First-principles data

* non-crystalline InGaZnO4, O atom (bonded to 2 Ga and 1 Zn; 3.37 Å from the defect) at an O vacancy (charge +2; the missing O was bonded to 2 In and 1 Zn; nearest metals In at 2.0 Å, In at 2.1 Å, Zn at 2.8 Å, Zn at 3.5 Å and Ga at 3.6 Å): LAK on r²SCAN geometries (remark: such values missed their lab check; a learned potential made the glass; includes a lasting rearrangement of the glass) quadrupole coupling C_Q of ¹⁷O 5.22 MHz